DFT results

| Compound | Space group | System | Method | Remark | Result | measured |
|---|---|---|---|---|---|---|
| La6AuAg2 | P-3m1 | - | PBEsol | - | volume 28.8 Å³ per atom | - |
| Sc₄SbTe₃ | Cmmm | neutral Scᵢ defect, simulation box of 32 atoms | HSE06 | - | mean density of states in a window of roughly ±0.4 eV centred on E_F 0.527 states/eV per atom | - |
| Ag4TeSe5 | I4/m | (110) surface, 18.5 Å film | r2SCAN+SOC | - | mean density of states in a window of roughly ±0.2 eV centred on E_F 0.487 states/eV per atom | - |
| ordered AgTe₀.₅S₁.₅ | Cc | - | TPSS | - | conduction-band effective mass 0.48 m0 | - |
| L12 Co₃V | - | - | PBEsol+SOC | - | calculated band-gap energy 0.00 eV | - |
| Al₁₂W | Im3̄ | - | r2SCAN+SOC | - | mean density of states in a window of roughly ±0.4 eV centred on E_F 0.318 states/eV per atom | - |
| AlIrMn₂(110) | F4̄3m | 8.3 Å thick layer | PBEsol | doubtful | WF 4.75 eV | - |
| Rh₃V₂(001) | Immm | 20.6 Å thick layer | PET-MAD-S 1.6 (machine-learned potential) | - | specific surface energy 2.18 J/m² | - |
| Rb3IrO4 | I4/mmm | Cl substituting for O, 25% Cl | r2SCAN | doubtful | c-axis lattice parameter 8.381 angstrom | - |
| chalcopyrite zinc germanium arsenide | - | Cl_As defect, 1-in-16 replacement | r2SCAN | - | unit cell dimension a 5.701 angstrom; c-axis lattice parameter 11.29 angstrom; average bond length at the dopant site (4 nearest neighbors) 2.660 angstrom; ΔV_atom/V_atom 1.739 % | - |
| Mo₂WNb₃(010) | Cm | 4.8 Å thick layer | r2SCAN | - | WF 3.71 eV | - |
| Ca2CuGe2 | C2/m | - | PBEsol | - | volume 20.7 Å³ per atom | - |
| Cu₂P | - | (111)-oriented film, approx. thickness 12 Å, Pd instead of the outermost Cu | HLE17 | - | mean density of states in a window of roughly ±0.2 eV centred on E_F 0.514 states/eV per atom | - |
| K2MnH6 | Fm-3m | Bi substituting for Mn, 1 in 4 | rVV10 | - | calculated maximum gap around the Fermi energy 1.170 eV; calculated E_gap (HOMO-LUMO) 0.000 eV | - |
| Ga₂In₂SrBa₃O₁₀ | P1 | - | PBEsol | - | conduction-band effective mass 0.27 m0 | - |
| antifluorite magnesium germanide | - | - | HSE06 | - | calculated maximum gap around the Fermi energy 0.524 eV; calculated E_gap (HOMO-LUMO) 0.524 eV | band gap = 0.55 eV (cubic) |
| Ge8SnSe7 | Pm | middle pair | HSE06 | doubtful: it includes the strain energy of another functional's geometry | pair interaction energy E_int (negative values indicate attraction) -0.025 eV | - |
| Al₃Cu₇Ru₂ | P3m1 | neutral V_Cu defect (next to 3 Al and 8 Cu), simulation box of 36 atoms | r2SCAN+SOC | - | mean density of states in a window of roughly ±0.4 eV centred on E_F 0.468 states/eV per atom | - |
| CrZnSnSe₄ | Imma | - | HSE06 | doubtful: the cells may be in different spin or electronic states, so their differences needn't come from the stated change | mean density of states in a window of roughly ±0.4 eV centred on E_F 0.244 states/eV per atom; electron spin polarization in an energy window around E_F 21.01 %; largest on-site spin moment 3.422 μB | - |
| RhLiNa₂H₆ | Fm3̄m | neutral V_Na defect, vs. pure elements, 40 atoms/cell | r2SCAN | - | formation energy 4.16 eV | - |
| CoAl2F9 | P-3m1 | - | r2SCAN | - | electron spin polarization in an energy window around E_F -100 %; largest on-site spin moment 3.236 μB | - |
| AlHg₂CuTe₄ | Pmn2₁ | Ni_Al defect, 1-in-4 replacement | HSE06 | - | calculated maximum gap around the Fermi energy 0.330 eV; calculated E_gap (HOMO-LUMO) 0.000 eV | - |
| Ga₉ZrSc₂ | P4/mmm | - | SG4 | - | mean density of states in a window of roughly ±0.4 eV centred on E_F 0.361 states/eV per atom | - |
| MgCsP | P4/nmm | - | r2SCAN | doubtful | hole effective mass m_h* harmonically averaged over directions 0.917 m0 | - |